DFT results

When copper-site arsenic in L12 PdCu3 (x_As = 8.33%) is calculated with LDA, the density of states N(E) averaged over approximately E_F ± 0.4 eV is 0.274 states/eV per atom.

We ran PBEsol on a neutral Ta vacancy (site 2 of 3) in Hf2Ta3VC6 (P3m1) (48-atom cell, from the pure elements) and found that its formation energy is 5.8 eV.

We ran vdW-DF-C09 on trigonal Ti3TaSn2 (10-10) (P-3m1) (film thickness 8.1 Å) (remark: doubtful: it includes the strain energy of another functional's geometry) and found that its E_surf is 2.1 J/m^2.

When hexagonal SrO (10-11) (P6_3/mmc) (film thickness 6.0 Å) is calculated with PBEsol, the E_surf is 1.0 J/m^2.

We ran N12 on tetragonal V4Co5 (I4/mmm) and found that its density of states N(E) averaged over approximately E_F ± 0.4 eV is 1.225 states/eV per atom.

When scandium-site manganese in hexagonal ScHfPd6 (P6_3/mmc) (1 in every 4 substituted) is calculated with r²SCAN, the length of lattice vector a is 5.617 angstrom, the c is 9.175 angstrom, the doped-site bond distance d_avg, averaged over the 12 nearest neighbours is 2.802 angstrom and the change in cell volume per atom is -0.558 %.

We ran r²SCAN on cubic W3Mo (Fm-3m) (remark: doubtful) and found that its density of states N(E) averaged over approximately E_F ± 0.4 eV is 0.523 states/eV per atom.

When monoclinic V3WRh8 (C2/m) is calculated with SOGGA11, the density of states N(E) averaged over approximately E_F ± 0.4 eV is 1.059 states/eV per atom.

We ran vdW-DF-cx on triclinic LaMo11Ir4 (P1) (pair in the far arrangement) (remark: doubtful: the cells may differ in a second way, such as a distortion that only some of them made, so their differences needn't come from the stated change) and found that its density of states N(E) averaged over approximately E_F ± 0.4 eV is 1.015 states/eV per atom.

We ran LDA on tetragonal Si2C (100) (I-4m2) (film thickness 4.9 Å) and found that its E_vac − E_F is 5.2 eV.

We ran LDA on a neutral vacant phosphorus site (site 4 of 6) in orthorhombic In3Ga5P8 (Pmm2) (32-atom supercell) and found that its calculated gap between the highest occupied and lowest unoccupied levels is 0.000 eV.

When oxygen-site phosphorus in calcite CaCO3 (1 in every 24 substituted) is calculated with r²SCAN, the total magnetic moment per cell is 1 μB and the maximum local spin moment is 0.235 μB.

When trigonal Cd2SSe (11-20) (P3m1) (film thickness 4.2 Å) is calculated with HSE06@PBE, the E_vac − E_VBM is 6.7 eV.

We ran r²SCAN on a neutral P-on-Au antisite in Ba3Au2Zn2P4 (P-3m1) (33-atom cell) and found that its density of states N(E) averaged over approximately E_F ± 0.4 eV is 0.164 states/eV per atom.

We ran PBEsol on neutral hafnium on the copper site (site 3 of 5) in orthorhombic YHfCu10 (Pmmm) (24-atom supercell) and found that its density of states N(E) averaged over approximately E_F ± 0.4 eV is 0.557 states/eV per atom.

When tetragonal Pt5PbSi (P4/mmm) is calculated with TM, the density of states N(E) averaged over approximately E_F ± 0.4 eV is 0.227 states/eV per atom.